Simulation summary

amorphous SiO$_2$ surface carrying 4.1 × 10¹⁴ OH/cm², band of the Si-O stretch of OH bonded to Si (mixed with the bend of OH bonded to Si; motion of the slab's own bonds; the highest in wavenumber of 3 such; one mode per cell) at the reacting site after the step (O)2Hf(NEtMe)2* + H2O → (O)2Hf(NEtMe)(OH)* + HNEtMe (earlier: Hf(NEtMe)4 binds at O-H and loses NEtMe as HNEtMe, then the grafted group loses NEtMe as HNEtMe to another O-H), simulation cell of 1.5 nm² by r²SCAN+rVV10 (remark: not checked against measurements; one small patch, and a learned potential made the glass; the product may have lower forms) -> out-of-plane IR intensity per cell 1.2 km/mol
Si(100)-(2×1), with one H on each dimer atom, band of the scissor of BH2 bonded to B (one mode per cell) at the reacting site after the step Si-H* + B2H6 → Si-B2H5* + H2, 1.2 nm² cell by r²SCAN+rVV10 (remark: not checked against measurements; the product may have lower forms) -> out-of-plane IR intensity per cell 5.2 km/mol